First-principles data

When the aqueous cleavage of the Ga-O bond of Ga(OH)2(H2O)-OZn(OH)(H2O)2 (a cluster model of an oxide of In, Ga, Zn or Sn, such as IGZO or ITO) by acid hydrolysis with H3O⁺ (microsolvated by 3 additional H2O, c(etchant) = 1 mol/L, bond hydrolysis) is calculated with LC-ωPBE-D3(BJ)/SMD//B3LYP-D4 (remark: this method missed its lab check; includes the metal's uptake of water; the metal may hold too few waters; forms with a further bridge, which can be much lower, were left out), the ΔG_RC relative to isolated reactants (T = 25 °C) is -47.9 kJ/mol, the Gibbs energy of the transition state relative to the separated reactants (Ga-O forming, Ga-O breaking and H transfer, 25 °C) is 23.9 kJ/mol and the ΔG of the product complex vs. separated reactants (25 °C) is -34.2 kJ/mol.
When the aqueous cleavage of the Sn-O bond of Sn(CH3)(OH)2-OSn(OH)2CH3 (a cluster model of a tin-oxo resist) by HO2⁻ (keeping its O-O bond) (explicit solvation by 3 further H2O, 1 mol dm⁻³ etchant, mechanism in which the metal first coordinates the new ligand) is calculated with LC-ωPBE-D3(BJ)/SMD//B3LYP-D4 (remark: this method missed its lab check; includes the metal's uptake of water; the metal may hold too few waters; forms with a further bridge, which can be much lower, were left out), the ΔG_RC relative to isolated reactants (T = 25 °C) is -55.0 kJ/mol, the ΔG(separated reactants → TS1) for Sn-O formation with 2 H transfers at 25 °C is -21.9 kJ/mol, the relative Gibbs energy ΔG of the intermediate (bond uncleaved, incoming non-water group bound to the metal, 25 °C, separated reactants as zero) is -43.5 kJ/mol, the free energy of the second transition state (Sn–O bond breaking) relative to the isolated reactants at 25 °C is -19.6 kJ/mol and the ΔG of the product complex vs. separated reactants (25 °C) is -22.9 kJ/mol.
We ran ωB97M-V/SMD//B3LYP-D4 on the aqueous cleavage of the B-O bond of B(OH)2-OSi(OH)3 (a cluster model of borosilicate glass) by HF2⁻ (2 further explicit waters, etchant at 1 mol/L, associative path) (remark: this method missed its lab check) and found that its ΔG_RC relative to isolated reactants (T = 25 °C) is 2.9 kJ/mol, its first transition-state free energy referenced to the reactants at infinite separation (boron–fluorine bond formation, 25 °C) is 44.7 kJ/mol, its Gibbs energy of the addition intermediate at 25 °C measured from the isolated reactants is 3.4 kJ/mol, its ΔG(TS2, B–O cleavage + H transfer) vs. separated reactants at 25 °C is 35.8 kJ/mol and its ΔG of the product complex vs. separated reactants (25 °C) is -17.2 kJ/mol.
We ran LC-ωPBE-D3(BJ)/SMD//B3LYP-D4 on water attack on the Si–O bond in Si(OH)3–OGe(OH)3, aided by NH3, in aqueous solution, a cluster representing oxide on SiGe (microsolvated by 3 extra waters, 1 mol/L etchant, associative route) (remark: this method missed its lab check) and found that its ΔG_RC relative to isolated reactants (T = 25 °C) is -2.7 kJ/mol, its Gibbs free energy of the first transition state (Si-O bond formation and H transfer) relative to the separated reactants at 25 °C is 52.2 kJ/mol, its Gibbs energy of the addition intermediate at 25 °C measured from the isolated reactants is 28.2 kJ/mol, its free energy of the second transition state (Si–O bond breaking) relative to the isolated reactants at 25 °C is 55.6 kJ/mol and its ΔG of the product complex vs. separated reactants (25 °C) is 16.5 kJ/mol.
When H3PO4 attack on a Si(OH)2F-OSiH3 cluster representing SiO2 with Si–O bond rupture in aqueous medium (microsolvated by 6 extra waters, 1 mol/L etchant, associative route) is calculated with LC-ωPBE-D3(BJ)/SMD//B3LYP-D4 (remark: this method missed its lab check), the ΔG_RC relative to isolated reactants (T = 25 °C) is 25.8 kJ/mol, the first transition-state free energy referenced to the reactants at infinite separation (silicon–oxygen bond formation, 25 °C) is 45.0 kJ/mol, the Gibbs energy change from the separated reactants to the first intermediate (adduct) at 25 °C is 34.8 kJ/mol, the G(TS2) − G(separated reactants) for H transfer at 25 °C is 53.5 kJ/mol, the ΔG(separated reactants → adduct Int2) at 25 °C is 51.0 kJ/mol and the ΔG(TS3, Si–O cleavage) vs. separated reactants at 25 °C is 62.5 kJ/mol.
We ran LC-ωPBE-D3(BJ)/SMD//B3LYP-D4 on the reaction in water of the H2F3⁻ anion with the silicon nitride model compound Si(OH)F2-NHSiH3 to break the Si–N bond (microsolvated by 3 extra waters, 1 mol/L etchant, associative route) (remark: this method missed its lab check) and found that its ΔG_RC relative to isolated reactants (T = 25 °C) is 19.2 kJ/mol, its first transition-state free energy referenced to the reactants at infinite separation (silicon–fluorine bond formation, 25 °C) is 34.6 kJ/mol, its Gibbs energy change from the separated reactants to the first intermediate (adduct) at 25 °C is 4.7 kJ/mol, its Gibbs free energy of TS2 (2 H transfers) relative to the separated reactants at 25 °C is 11.4 kJ/mol, its ΔG(separated reactants → adduct Int2) at 25 °C is -12.5 kJ/mol and its ΔG of the product complex vs. separated reactants (25 °C) is -46.1 kJ/mol.
When H2O2/NH3 oxidation of the Ge-H bond in the germanium cluster model GeH2(GeH3)-H, in water (microsolvated by 3 additional waters, 1 M etchant with its components preassociated, oxidation in a single step) is calculated with ωB97M-V/C-PCM//B3LYP-D4 (remark: this method missed its lab check), the ΔG_RC relative to isolated reactants (T = 25 °C) is 41.1 kJ/mol and the ΔG of the product complex vs. separated reactants (25 °C) is -319.3 kJ/mol.
When the aqueous cleavage of the Hf-N bond of Hf(NH2)3-NHHf(NH2)3 (a cluster model of a nitrogen-rich nitride of Hf) by OH⁻ (3 further explicit waters, etchant at 1 mol/L, hydrolysis) is calculated with LC-ωPBE-D3(BJ)/SMD//B3LYP-D4 (remark: this method missed its lab check; includes the metal's uptake of water; the metal may hold too few waters; forms with a further bridge, which can be much lower, were left out), the ΔG_RC relative to isolated reactants (T = 25 °C) is -345.6 kJ/mol and the Gibbs energy of activation Δ‡G from separated reactants (hafnium–nitrogen bond cleavage, T = 25 °C) is -290.1 kJ/mol.
We ran ωB97M-V/C-PCM//B3LYP-D4 on the aqueous cleavage of the Si-Si bond of Si(SiH3)F2-SiH3 (a cluster model of silicon) by HF2⁻ (2 further explicit waters, etchant at 1 mol/L, associative path) (remark: this method missed its lab check) and found that its ΔG_RC relative to isolated reactants (T = 25 °C) is 15.7 kJ/mol, its Gibbs energy change from the separated reactants to the first intermediate (adduct) at 25 °C is -5.1 kJ/mol, its Gibbs free energy of TS2 (Si–Si bond cleavage) relative to the separated reactants at 25 °C is 55.3 kJ/mol, its ΔG of the second intermediate vs. separated reactants (bond broken, new group bound to the center, 25 °C) is 46.4 kJ/mol and its ΔG of the product complex vs. separated reactants (25 °C) is -139.7 kJ/mol.
We ran ωB97M-V/C-PCM//B3LYP-D4 on OH⁻-induced splitting of Si(OH)F2-OSiH3 (SiO2 model cluster) at its Si–O bond under aqueous conditions (with 1 more explicit water and 1 M etchant, adduct-forming associative path) (remark: this method missed its lab check; with so few waters the separated reactants lie too high, so the etchant seems too reactive) and found that its ΔG_RC relative to isolated reactants (T = 25 °C) is -77.3 kJ/mol, its ΔG(separated reactants → TS1) for Si-O formation with 2 H transfers at 25 °C is -19.0 kJ/mol, its Gibbs energy of the addition intermediate at 25 °C measured from the isolated reactants is -101.1 kJ/mol, its ΔG(TS2, Si–O cleavage + H transfer) vs. separated reactants at 25 °C is -42.8 kJ/mol and its ΔG of the product complex vs. separated reactants (25 °C) is -92.0 kJ/mol.
When the aqueous cleavage of the Si-N bond of Si(NHSiH3)F2-NHSiH3 (a cluster model of silicon nitride) by H2F3⁻ (3 further explicit waters, etchant at 1 mol/L, associative path) is calculated with LC-ωPBE-D3(BJ)/SMD//B3LYP-D4 (remark: this method missed its lab check), the ΔG_RC relative to isolated reactants (T = 25 °C) is 31.4 kJ/mol, the Gibbs free energy of the first transition state (Si-F bond formation and H transfer) relative to the separated reactants at 25 °C is 51.7 kJ/mol, the Gibbs energy change from the separated reactants to the first intermediate (adduct) at 25 °C is 11.8 kJ/mol, the Gibbs free energy of TS2 (2 H transfers) relative to the separated reactants at 25 °C is 12.4 kJ/mol, the ΔG(separated reactants → adduct Int2) at 25 °C is -1.4 kJ/mol and the ΔG(TS3) vs. separated reactants (Si–F formation, H transfer, 25 °C) is 14.7 kJ/mol.
We ran PBE0-D3(BJ)/SMD//B3LYP-D4 on the aqueous oxidation of the Ga-As bond of Ga(OH)2(H2O)-AsH2 (a cluster model of GaAs) by Cl2 (3 further explicit waters, etchant at 1 mol/L, multistep oxidation) (remark: this method missed its lab check; includes the metal's uptake of water; the metal may hold too few waters) and found that its ΔG_RC relative to isolated reactants (T = 25 °C) is -2.6 kJ/mol, its Gibbs energy of the intermediate relative to the separated reactants (with the bond whole and no new group other than water on the metal after the oxidant has split, 25 °C) is -205.1 kJ/mol, its relative free energy of the second TS (reference: separated reactants), Ga–Cl bond forming as the Ga–As bond breaks, 25 °C is -192.6 kJ/mol and its ΔG of the product complex vs. separated reactants (25 °C) is -294.2 kJ/mol.
We ran LC-ωPBE-D3(BJ)/SMD//B3LYP-D4 on solution-phase (water) cleavage of Ge-H in cluster Ge(GeH3)3-H representing Ge, by H2O aided by NH3 (microsolvated by 3 additional H2O, c(etchant) = 1 mol/L, direct path without an adduct) (remark: this method missed its lab check) and found that its ΔG_RC relative to isolated reactants (T = 25 °C) is 22.8 kJ/mol, its ΔG(separated reactants → TS) at 25 °C for Ge–H rupture accompanied by Ge–O formation and H transfer is 146.9 kJ/mol and its ΔG of the product complex vs. separated reactants (25 °C) is 30.6 kJ/mol.
When Ga–N bond cleavage in Ga(NH2)2(NH3)-NHGa(NH2)2(NH3) (a cluster model of GaN) by HF together with H3O⁺ in aqueous solution (3 more waters included explicitly, 1 mol dm⁻³ etchant with its components already associated, metal first takes up the new ligand) is calculated with ωB97M-V/SMD//B3LYP-D4 (remark: this method missed its lab check; includes the metal's uptake of water; the metal may hold too few waters; forms with a further bridge, which can be much lower, were left out), the ΔG_RC relative to isolated reactants (T = 25 °C) is -315.7 kJ/mol, the first transition-state free energy referenced to the reactants at infinite separation (gallium–fluorine bond formation, 25 °C) is -289.5 kJ/mol, the relative Gibbs energy ΔG of the intermediate (bond uncleaved, incoming non-water group bound to the metal, 25 °C, separated reactants as zero) is -337.4 kJ/mol, the free energy of the second transition state (Ga–N bond breaking) relative to the isolated reactants at 25 °C is -270.4 kJ/mol and the ΔG of the product complex vs. separated reactants (25 °C) is -347.8 kJ/mol.
When Zr–O bond cleavage in Zr(OH)3-OZr(OH)3 (a cluster model of ZrO2) by H2O2 in aqueous solution with the reagent's O–O bond left intact (explicit solvation by 3 further H2O, 1 mol dm⁻³ etchant, mechanism in which the metal first coordinates the new ligand) is calculated with ωB97M-V/SMD//B3LYP-D4 (remark: this method missed its lab check; includes the metal's uptake of water; the metal may hold too few waters; forms with a further bridge, which can be much lower, were left out), the ΔG_RC relative to isolated reactants (T = 25 °C) is -66.2 kJ/mol, the first transition-state free energy referenced to the reactants at infinite separation (zirconium–oxygen bond formation, 25 °C) is -53.3 kJ/mol, the G(first intermediate) − G(separated reactants) at 25 °C (intermediate with the bond intact and a new non-water group on the metal) is -75.5 kJ/mol, the G(TS2) − G(separated reactants) for H transfer at 25 °C is -75.3 kJ/mol, the free energy of intermediate 2, with the bond unbroken and a new non-aqua ligand on the metal centre, relative to the isolated reactants at 25 °C is -104.7 kJ/mol and the Gibbs energy of the third transition state relative to the separated reactants (Zr-O forms, Zr-O breaks and H transfer, 25 °C) is -50.9 kJ/mol.
When Si–O bond cleavage by aqueous OH⁻ in the low-k organosilicate cluster model Si(CH3)(OH)2-OSiH3 (microsolvated by 2 extra waters, 1 mol/L etchant, associative route) is calculated with DLPNO-CCSD(T)/CBS//B3LYP-D4 plus ωB97M-V/SMD solvation (remark: this method missed its lab check), the ΔG_RC relative to isolated reactants (T = 25 °C) is -17.1 kJ/mol, the first transition-state free energy referenced to the reactants at infinite separation (silicon–oxygen bond formation, 25 °C) is 41.4 kJ/mol, the Gibbs energy of the addition intermediate at 25 °C measured from the isolated reactants is 16.1 kJ/mol, the free energy of the second transition state (Si–O bond breaking) relative to the isolated reactants at 25 °C is 27.6 kJ/mol and the ΔG of the product complex vs. separated reactants (25 °C) is -23.0 kJ/mol.
When Si-N bond scission by aqueous HF in Si(NH2)2(OH)-NHSiH3 (a model cluster for Si3N4) (with 1 more explicit water and 1 M etchant, adduct-forming associative path) is calculated with DLPNO-CCSD(T)/CBS//B3LYP-D4 plus ωB97M-V/SMD solvation (remark: this method missed its lab check), the ΔG_RC relative to isolated reactants (T = 25 °C) is 11.7 kJ/mol, the first transition-state free energy referenced to the reactants at infinite separation (silicon–fluorine bond formation, 25 °C) is 21.1 kJ/mol, the Gibbs energy change from the separated reactants to the first intermediate (adduct) at 25 °C is -53.7 kJ/mol, the Gibbs free energy of TS2 (2 H transfers) relative to the separated reactants at 25 °C is 24.4 kJ/mol, the ΔG(separated reactants → adduct Int2) at 25 °C is -1.3 kJ/mol and the ΔG(TS3, Si–N cleavage) vs. separated reactants at 25 °C is 8.5 kJ/mol.
When the aqueous cleavage of the Ge-O bond of Ge(OH)3-OGe(OH)3 (a cluster model of GeO2) by water (2 further explicit waters, in pure water, associative path) is calculated with PBE0-D3(BJ)/SMD//B3LYP-D4 (remark: this method missed its lab check), the ΔG_RC relative to isolated reactants (T = 25 °C) is 0.6 kJ/mol, the first transition-state free energy referenced to the reactants at infinite separation (germanium–oxygen bond formation, 25 °C) is 32.2 kJ/mol, the Gibbs energy change from the separated reactants to the first intermediate (adduct) at 25 °C is 25.1 kJ/mol, the ΔG(separated reactants → adduct Int2) at 25 °C is 54.5 kJ/mol and the ΔG of the product complex vs. separated reactants (25 °C) is 3.6 kJ/mol.
We ran ωB97M-V/SMD//B3LYP-D4 on reaction of Sn(OH)3-OGa(OH)2(H2O) with HF in water breaking the Sn-O bond (cluster model of an In, Ga, Zn or Sn oxide such as IGZO or ITO) (explicit solvation by 3 further H2O, 1 mol dm⁻³ etchant, mechanism in which the metal first coordinates the new ligand) (remark: this method missed its lab check; includes the metal's uptake of water; the metal may hold too few waters; forms with a further bridge, which can be much lower, were left out) and found that its ΔG_RC relative to isolated reactants (T = 25 °C) is -73.2 kJ/mol, its Gibbs free energy of the first transition state (Sn-F bond formation and H transfer) relative to the separated reactants at 25 °C is -40.1 kJ/mol, its relative Gibbs energy ΔG of the intermediate (bond uncleaved, incoming non-water group bound to the metal, 25 °C, separated reactants as zero) is -102.5 kJ/mol and its ΔG(TS2, Sn–O cleavage + H transfer) vs. separated reactants at 25 °C is -50.6 kJ/mol.
We ran LC-ωPBE-D3(BJ)/SMD//B3LYP-D4 on OH⁻ cleavage of Si-C in SiF3-CH2OH(aq), a cluster model of a low-κ film as made or after plasma (microsolvated by 3 extra waters, 1 mol/L etchant, associative route) (remark: this method missed its lab check) and found that its ΔG_RC relative to isolated reactants (T = 25 °C) is 11.7 kJ/mol, its Gibbs free energy of the first transition state (Si-O bond formation and H transfer) relative to the separated reactants at 25 °C is 23.3 kJ/mol, its Gibbs energy of the addition intermediate at 25 °C measured from the isolated reactants is -70.7 kJ/mol, its relative free energy of the second TS (reference: separated reactants), Si–O bond forming and Si–C bond breaking with transfer of H, 25 °C is 67.7 kJ/mol and its ΔG of the product complex vs. separated reactants (25 °C) is -174.3 kJ/mol.
When the aqueous cleavage of the Cd-Te bond of Cd(OH)(H2O)2-TeH (a cluster model of CdTe) by H3PO4 (3 further explicit waters, etchant at 1 mol/L, a path on which the metal first binds the new group) is calculated with LC-ωPBE-D3(BJ)/SMD//B3LYP-D4 (remark: this method missed its lab check; a structure keeps a stray imaginary mode; includes the metal's uptake of water; the metal may hold too few waters), the ΔG_RC relative to isolated reactants (T = 25 °C) is -44.7 kJ/mol, the first transition-state free energy referenced to the reactants at infinite separation (cadmium–oxygen bond formation, 25 °C) is -37.1 kJ/mol, the relative Gibbs energy ΔG of the intermediate (bond uncleaved, incoming non-water group bound to the metal, 25 °C, separated reactants as zero) is -59.0 kJ/mol, the relative free energy of the second TS (reference: separated reactants), Cd–O bond forming as the Cd–Te bond breaks, 25 °C is -2.9 kJ/mol and the ΔG of the product complex vs. separated reactants (25 °C) is -9.8 kJ/mol.
We ran ωB97M-V/SMD//B3LYP-D4 on F⁻-mediated splitting of Ge(OH)F2-SiH3 (SiGe model cluster) at its Ge–Si bond under aqueous conditions (microsolvated by 3 extra waters, 1 mol/L etchant, associative route) (remark: this method missed its lab check) and found that its ΔG_RC relative to isolated reactants (T = 25 °C) is 15.8 kJ/mol, its Gibbs energy of the addition intermediate at 25 °C measured from the isolated reactants is -4.0 kJ/mol, its Gibbs energy of the second transition state relative to the separated reactants (Ge-O forms, Ge-Si breaks and H transfer, 25 °C) is 150.7 kJ/mol and its ΔG of the product complex vs. separated reactants (25 °C) is -30.2 kJ/mol.
We ran r2SCAN-D4/SMD//B3LYP-D4 on the aqueous etch step in which HF2⁻ breaks the Si-N bond of SiF2-NH in silicon nitride modeled as the ring cluster SiF2NH(SiH2NH)3 (microsolvated by 3 extra waters, 1 mol/L etchant, associative route) (remark: this method missed its lab check) and found that its ΔG_RC relative to isolated reactants (T = 25 °C) is 14.7 kJ/mol, its first transition-state free energy referenced to the reactants at infinite separation (silicon–fluorine bond formation, 25 °C) is 28.7 kJ/mol, its Gibbs energy change from the separated reactants to the first intermediate (adduct) at 25 °C is -4.7 kJ/mol, its Gibbs free energy of TS2 (2 H transfers) relative to the separated reactants at 25 °C is 6.5 kJ/mol, its ΔG(separated reactants → adduct Int2) at 25 °C is -9.5 kJ/mol and its relative free energy ΔG of the adduct INT3 at 25 °C with the separated reactants as reference is -6.3 kJ/mol.
We ran ωB97M-V/C-PCM//B3LYP-D4 on the breaking by OH⁻ in the presence of N(CH3)4⁺, in water, of the Si-Si bond of an edge SiHF-Si on a ten-atom silicon cage capped with H (a (100)-face cluster model of silicon) (1 M pre-complexed etchant, +3 explicit H2O, associative route) (remark: this method missed its lab check) and found that its ΔG_RC relative to isolated reactants (T = 25 °C) is 35.0 kJ/mol, its Gibbs energy change from the separated reactants to the first intermediate (adduct) at 25 °C is -40.1 kJ/mol, its ΔG of the second intermediate vs. separated reactants (bond broken, new group bound to the center, 25 °C) is -40.2 kJ/mol, its ΔG(separated reactants → H-transfer TS3) at 25 °C is -31.4 kJ/mol and its ΔG of the product complex vs. separated reactants (25 °C) is -106.2 kJ/mol.
When the aqueous oxidation of the Si-Si bond of Si(OH)3-SiH2BH3⁻ (a cluster model of boron-doped silicon) by H2O2 (3 further explicit waters, etchant at 1 mol/L, one-step oxidation) is calculated with r2SCAN-D4/SMD//B3LYP-D4 (remark: this method missed its lab check), the ΔG_RC relative to isolated reactants (T = 25 °C) is 10.8 kJ/mol, the free-energy barrier relative to infinitely separated reactants, 2 Si-O bonds form, Si-Si breaks, O-O breaks, 3 H transfers, 25 °C is 71.1 kJ/mol and the ΔG of the product complex vs. separated reactants (25 °C) is -529.2 kJ/mol.
We ran ωB97M-V/C-PCM//B3LYP-D4 on the aqueous cleavage of the Si-O bond of Si(OH)-O at a bridgehead of the cage Si(OSiH2O)3SiH (a cluster model of SiO2) by water (helped by H3PO4) (3 further explicit waters, etchant at 1 mol/L, associative path) (remark: this method missed its lab check) and found that its ΔG_RC relative to isolated reactants (T = 25 °C) is 27.3 kJ/mol, its Gibbs free energy of the first transition state (Si-O bond formation and H transfer) relative to the separated reactants at 25 °C is 103.5 kJ/mol, its Gibbs energy of the addition intermediate at 25 °C measured from the isolated reactants is 94.8 kJ/mol, its ΔG(TS2, Si–O cleavage + H transfer) vs. separated reactants at 25 °C is 90.0 kJ/mol and its ΔG of the product complex vs. separated reactants (25 °C) is 27.3 kJ/mol.
When the aqueous cleavage of the Ge-O bond of GeH3-OH by water (3 further explicit waters, in pure water, associative path) is calculated with ωB97M-V/C-PCM//B3LYP-D4 (remark: this method missed its lab check), the ΔG_RC relative to isolated reactants (T = 25 °C) is 11.9 kJ/mol, the Gibbs energy of the addition intermediate at 25 °C measured from the isolated reactants is 102.7 kJ/mol, the ΔG(TS2, Ge–O cleavage + 2 H transfers) vs. separated reactants at 25 °C is 101.6 kJ/mol and the ΔG of the product complex vs. separated reactants (25 °C) is 10.1 kJ/mol.
When the aqueous cleavage of the Si-H bond of SiH2(GeH3)-H (a cluster model of SiGe) by water (helped by NH3) (3 further explicit waters, etchant at 1 mol/L, associative path) is calculated with LC-ωPBE-D3(BJ)/SMD//B3LYP-D4 (remark: this method missed its lab check), the ΔG_RC relative to isolated reactants (T = 25 °C) is 28.9 kJ/mol, the Gibbs free energy of the first transition state (Si-O bond formation and H transfer) relative to the separated reactants at 25 °C is 75.5 kJ/mol, the Gibbs energy of the addition intermediate at 25 °C measured from the isolated reactants is 67.2 kJ/mol, the ΔG‡ of TS2 (Si–H scission with H transfer, 25 °C) measured from the separated reactants is 94.8 kJ/mol and the ΔG of the product complex vs. separated reactants (25 °C) is -31.4 kJ/mol.
We ran ωB97M-V/C-PCM//B3LYP-D4 on aqueous F⁻ attack on the Si-H bond of Si(SiH3)(OH)2-H, a cluster model of silicon, in the presence of NH4⁺ (1 M pre-complexed etchant, +3 explicit H2O, associative route) (remark: this method missed its lab check) and found that its ΔG_RC relative to isolated reactants (T = 25 °C) is 10.5 kJ/mol, its first transition-state free energy referenced to the reactants at infinite separation (silicon–fluorine bond formation, 25 °C) is 35.3 kJ/mol, its Gibbs energy of the addition intermediate at 25 °C measured from the isolated reactants is 21.4 kJ/mol, its ΔG‡ of TS2 (Si–H scission with H transfer, 25 °C) measured from the separated reactants is 60.4 kJ/mol and its ΔG of the product complex vs. separated reactants (25 °C) is -71.1 kJ/mol.
When Si–N bond cleavage in the silicon nitride cluster model Si(OH)2F-NHSiH3 by HF with HCl in aqueous solution (1 M pre-complexed etchant, +3 explicit H2O, associative route) is calculated with DLPNO-CCSD(T)/CBS//B3LYP-D4 plus ωB97M-V/SMD solvation (remark: this method missed its lab check), the ΔG_RC relative to isolated reactants (T = 25 °C) is 19.4 kJ/mol, the first transition-state free energy referenced to the reactants at infinite separation (silicon–fluorine bond formation, 25 °C) is 32.2 kJ/mol, the Gibbs energy of the addition intermediate at 25 °C measured from the isolated reactants is -27.3 kJ/mol, the free energy of the second transition state (Si–N bond breaking) relative to the isolated reactants at 25 °C is -18.1 kJ/mol and the ΔG of the product complex vs. separated reactants (25 °C) is -74.9 kJ/mol.
When the oxidation by aqueous H2O2 plus HF of the Si-Si back bond of SiHF-Si on an edge of an H-capped Si10 cluster ((100) model) (3 more explicit waters, c(etchant) = 1 mol/L, etchant preassembled, oxidation in multiple steps) is calculated with LC-ωPBE-D3(BJ)/SMD//B3LYP-D4 (remark: this method missed its lab check), the ΔG_RC relative to isolated reactants (T = 25 °C) is 21.8 kJ/mol, the Gibbs free energy of the first transition state (Si-O bond formation and H transfer) relative to the separated reactants at 25 °C is 46.1 kJ/mol, the Gibbs energy of the addition intermediate at 25 °C measured from the isolated reactants is 43.8 kJ/mol, the Gibbs free energy of TS2 (Si–O formation, Si–Si and O–O cleavage, H transfer) relative to the separated reactants at 25 °C is 84.1 kJ/mol and the ΔG of the product complex vs. separated reactants (25 °C) is -470.5 kJ/mol.
When the aqueous cleavage of the Si-Sb bond of SiF3-SbH2 (a cluster model of antimony-doped silicon) by F⁻ (microsolvated by 3 extra waters, 1 mol/L etchant, associative route) is calculated with PBE0-D3(BJ)/SMD//B3LYP-D4 (remark: this method missed its lab check), the ΔG_RC relative to isolated reactants (T = 25 °C) is 35.9 kJ/mol, the Gibbs energy change from the separated reactants to the first intermediate (adduct) at 25 °C is -12.5 kJ/mol, the ΔG of TS2 vs. separated reactants (Si–O formation, 25 °C) is 12.6 kJ/mol, the ΔG(separated reactants → adduct Int2) at 25 °C is 3.2 kJ/mol, the ΔG(TS3, Si–Sb cleavage) vs. separated reactants at 25 °C is 23.8 kJ/mol and the G_rel of intermediate 3 (bond cleaved, new substituent on the central atom, 25 °C, zero at isolated reactants) is -3.4 kJ/mol.